crystal, space group, system, functional, electron affinity χ [eV]
monoclinic SnGeSSe3, P21/m, "sheet, 1 layer", r2SCAN+D3(BJ)-ATM, 5.56